[r2SCAN meta-GGA] Ba4Y2Cu5O14 in #8: atomic volume = 14 Å3/atom